[RPBE ΔSCF on r2SCAN+rVV10 geometries] pristine Co(0001), C atom (bonded to 3 H and N; one of 6 alike) of intact adsorbed SiH(NMe2)3, coverage 1.19 per nm² (remark: not checked against measurements; at best metastable, as a reacted form is lower; the hole is probably overscreened in this small cell): E_B(C 1s) + Φ(adsorbate-free surface) − E_B(C 1s, C bonded to 3 H and N in gas-phase SiH(NMe2)3) = -0.28 eV
[PBEsol ΔSCF on r2SCAN+rVV10 geometries] fluorinated monoclinic HfO2(-111), with 18.3 F per nm², C atom (in CH3Al; bonded to 3 H and Al) of reacted AlHMe2 (split into CH3Al (on F) and CH4 (with no bond to the surface)), coverage 0.76 per nm² (remark: not checked against measurements; the surface is metastable, as it has a lower form; other products may be lower): core-level C 1s binding-energy shift (relative to C bonded to 3 H and Al in gaseous AlHMe2) = 1.05 eV
[PBEsol ΔSCF on r2SCAN+rVV10 geometries] pristine Ru(0001), C atom (bonded to 2 H, N and C) of intact adsorbed (3-aminopropyl)triethoxysilane, coverage 0.63 per nm² (remark: not checked against measurements): core-level C 1s binding-energy shift (relative to C bonded to 2 H, N and C in gaseous APTES, after adding the adsorbate-free surface's work function) = 0.36 eV
[PBEsol ΔSCF on r2SCAN+rVV10 geometries] surface-hydroxylated (0001) α-Al2O3 (areal density of bridging OH = 15.3 nm⁻²), C atom (in a molecule with no bond to the surface; bonded to 3 H and C; one of 6 alike) of intact adsorbed Ir(acac)3, coverage 0.73 per nm² (remark: not checked against measurements): core-level C 1s binding-energy shift (relative to C bonded to 3 H and C in gaseous Ir(acac)3) = -0.89 eV
[PBEsol ΔSCF on r2SCAN+rVV10 geometries] amorphous Si3N4 with 4.3 NH2 and 4.3 NH per nm², C atom (in a molecule with no bond to the surface; bonded to 3 H and C) of intact adsorbed EtOH, coverage 0.86 per nm² (remark: not checked against measurements; one small patch, and a learned potential made the glass; the surface is metastable, as it has a lower form): ΔE_B(C 1s) vs. CH3CH2OH(g) (C atom bonded to 3 H atoms and to C) = -1.52 eV
[r2SCAN ΔSCF] 4H-CSi, S–C complex (SC–CSi), 4H polytype, charge 0, on the C site with 4 Si at 1.88 to 1.90 Å and the Si site with 4 C at 1.88 to 1.89 Å, atom: C with 3 C at 1.62 Å, part of the defect (remark: such values missed their lab check): C 1s binding energy minus its site-averaged value in the defect-free lattice = 1.20 eV, C 1s BE shift due to initial-state effects, relative to the pristine bulk value averaged over C sites = 1.73 eV, screening contribution to the C 1s binding-energy shift vs. the carbon site average in the pristine crystal = -0.53 eV
[PBEsol ΔSCF on r2SCAN+rVV10 geometries] pristine Al(111), C atom (bonded to 3 H and N; one of 2 alike) of intact adsorbed SiH3(NMe2), coverage 0.91 per nm² (remark: not checked against measurements; the hole is probably overscreened in this small cell): core-level C 1s binding-energy shift (relative to C bonded to 3 H and N in gaseous SiH3(NMe2), after adding the adsorbate-free surface's work function) = -1.04 eV
[PBEsol ΔSCF on r2SCAN+rVV10 geometries] bare Cu(111), C atom (bonded to 3 H and N; one of 8 alike) of intact adsorbed Sn(NMe2)4, coverage 0.67 per nm² (remark: not checked against measurements; partly dissociated, with a bond stretched by over 18%; at best metastable, as a reacted form is lower; a charge-transfer final state, so the main line may lie higher): C 1s BE shift vs. C bonded to 3 H and N in Sn(NMe2)4(g) (WF of adsorbate-free surface added) = -0.84 eV
[HSE06 ΔSCF on r2SCAN+rVV10 geometries] H–Si(111) (one Si–H bond per top-layer atom), C atom (in C9H24HfN3; bonded to 3 H and N; one of 3 alike) of the adsorbed product of the step Si-H* + Hf(NEtMe)4 → Si-Hf(NEtMe)3* + HNEtMe, coverage 0.87 per nm² (remark: not checked against measurements; the product may have lower forms): C 1s binding-energy shift relative to gas-phase Hf(NEtMe)4 (C bonded to 3 H and N), averaged over 4 atoms of this kind = -0.17 eV
[PBEsol ΔSCF on r2SCAN+rVV10 geometries] clean wurtzite ZnO(10-10), C atom (in C5HF6O2; bonded to O and 2 C; one of 2 alike) of reacted hexafluoroacetylacetone (enol) (split into C5HF6O2 (on Zn) and H (on O)), coverage 0.75 per nm² (remark: not checked against measurements; other products may be lower; less sure, as electrons probably drifted into a level that the hole pulls down): core-level C 1s binding-energy shift (relative to C bonded to O and 2 C in gaseous Hhfac, a mean over 2 such atoms) = -2.02 eV
[all-electron r2SCAN ΔSCF on r2SCAN+rVV10 geometries] gaseous acetaldehyde (MeCHO), C atom (bonded to H, O and C), isolated molecule: C 1s core-level shift with respect to C bound to 4 H atoms in gaseous CH4 = 3.19 eV
[HSE06 ΔSCF on r2SCAN+rVV10 geometries] AlN(10-10) with 1 ML of NH2 on Al and 1 ML of H on N (1 ML = one per top-layer atom of that element), C atom (in C3H10AlN2O; bonded to 3 H and C; one of 2 alike) of the adsorbed product of the step N-AlMe(OiPr)* + N2H4 → N-Al(OiPr)(NHNH2)* + CH4 (earlier: AlMe2(OiPr) monomer binds at N-H and loses Me as CH4), coverage 1.08 per nm² (remark: not checked against measurements; the product may have lower forms): C 1s BE shift from gas-phase Al(CH3)2(OiPr) (reference atom: C bonded to 3 H and C) = -0.94 eV
[PBEsol ΔSCF on r2SCAN+rVV10 geometries] hydroxylated monoclinic ZrO2(-111), with 4.5 bridging OH per nm², C atom (bonded to 2 H and 2 C; one of 2 alike) of intact adsorbed BuSH, coverage 0.75 per nm² (remark: not checked against measurements; at best metastable, as a reacted form is lower; a bond of the surface opens): core-level C 1s binding-energy shift (relative to C bonded to 2 H and 2 C in gaseous BuSH, the lower in binding energy of 2 such) = -1.10 eV
[HSE06 ΔSCF] 4H-SiC with SiO2 films on its polar faces, C atom (bonded to 1 F at 1.42 Å and 3 Si at 1.87 to 1.89 Å; bonded to the added F; 0.9 Å into the 4H-SiC from the interface at the C face (000-1) of 4H-SiC) at a C dangling bond (backed by three Si) with added F (charge 0; 0.2 Å into the 4H-SiC from the interface at the C face (000-1) of 4H-SiC) in a stack (remark: atoms' shifts narrowly missed their lab check; one small model of the interface): C 1s core-level shift relative to the same atom in the defect-free structure = 1.98 eV
[r2SCAN ΔSCF on r2SCAN+rVV10 geometries] α-cristobalite SiO2(101) with 4.9 single silanols per nm², C atom (in C2H6ClO3Si; bonded to 3 H and O) of the adsorbed product of the step O-SiMe2Cl* + O3 → O-SiMeCl(OOOMe)* (earlier: SiMe2Cl2 binds at O-H and loses Cl as HCl), coverage 0.61 per nm² (remark: not checked against measurements; the product may have lower forms): core-level C 1s binding-energy shift (relative to C bonded to 3 H and Si in gaseous SiMe2Cl2) = 1.77 eV, initial-state part of the C 1s shift (relative to C bonded to 3 H and Si in gaseous SiMe2Cl2) = 2.00 eV, final-state (screening) part of the C 1s shift (relative to C bonded to 3 H and Si in gaseous SiMe2Cl2) = -0.23 eV
[r2SCAN ΔSCF on r2SCAN+rVV10 geometries] Ge(100)-(2×1):H with H–Ge–Ge–H dimers, C atom (in C2H6Ga; bonded to 3 H and Ga; one of 2 alike) of reacted GaMe3 (split into C2H6Ga (on Ge) and CH3 (on Ge)), coverage 0.78 per nm² (remark: not checked against measurements; other products may be lower): shift in carbon 1s binding energy from that of carbon bonded to 3 H and Ga in trimethylgallium vapour = -0.98 eV, ΔE_IS(C 1s) vs. C bonded to 3 H and Ga in gaseous GaMe3 = 0.66 eV, screening contribution to the C 1s CLS relative to gas-phase trimethylgallium (C bonded to 3 H and Ga) = -1.64 eV
[r2SCAN ΔSCF on r2SCAN+rVV10 geometries] bare Mo(110), C atom (bonded to 2 H, N and C; C-N 1.46 Å, C-C 1.53 Å; one of 2 alike) of intact adsorbed Hf(NEt2)4, coverage 0.65 per nm² (remark: not checked against measurements; the hole is probably overscreened in this small cell; a charge-transfer final state, so the main line may lie higher): core-level C 1s binding-energy shift (relative to C bonded to 2 H, N and C in gaseous Hf(NEt2)4, a mean over 8 such atoms, after adding the adsorbate-free surface's work function) = 0.13 eV, final-state (screening) part of the C 1s shift (relative to C bonded to 2 H, N and C in gaseous Hf(NEt2)4, a mean over 8 such atoms, after adding the adsorbate-free surface's work function) = -1.27 eV
[RPBE ΔSCF on r2SCAN+rVV10 geometries] bare, unpassivated (110) NiAl, C atom (bonded to 3 H and N; one of 4 alike) of intact adsorbed SiMe2(NMe2)2, coverage 1.08 per nm² (remark: not checked against measurements; the hole is probably overscreened in this small cell): work-function-corrected C 1s BE shift (adsorbate-free surface Φ added) relative to C bonded to 3 H and N in gas-phase Me2Si(NMe2)2 = -0.25 eV
[PBEsol ΔSCF on r2SCAN+rVV10 geometries] pristine W(110), C atom (bonded to H and 2 C; one of 2 alike) of intact adsorbed MgCp2, coverage 0.88 per nm² (remark: not checked against measurements; partly dissociated, with a bond stretched by over 18%): core-level C 1s binding-energy shift (relative to C bonded to H, 2 C and Mg in gaseous MgCp2, after adding the adsorbate-free surface's work function) = -0.80 eV
[r2SCAN ΔSCF on r2SCAN+rVV10 geometries] bare amorphous InGaZnO4, C atom (in C9H17N2Zr; bonded to 3 H and N; one of 4 alike) of reacted ZrCp(NMe2)3 (split into C9H17N2Zr (on O and Zn) and C2H6N (on Ga)), coverage 0.86 per nm² (remark: not checked against measurements; one small patch, and a learned potential made the glass; other products may be lower): C 1s core-level shift relative to C bonded to 3 H and N in gas-phase ZrCp(NMe2)3 = 0.80 eV
[HSE06 ΔSCF on r2SCAN+rVV10 geometries] hydroxylated hexagonal La2O3(0001), with 10.0 OH per nm², C atom (in C12H29N3Ta; bonded to 2 H, N and C; 4.0 Å above the adsorbate-free surface's top heavy atom) of the adsorbed product of the step O-H* + Ta(NtBu)(NEt2)3 → O-Ta(NtBu)(NEt2)2* + HNEt2, coverage 0.83 per nm² (remark: not checked against measurements; one of several forms of this termination; the surface is metastable, as it has a lower form; the product may have lower forms; a little less sure, as it converged slowly): core-level C 1s binding-energy shift (relative to C bonded to 2 H, N and C in gaseous Ta(NtBu)(NEt2)3, a mean over 6 such atoms) = -1.72 eV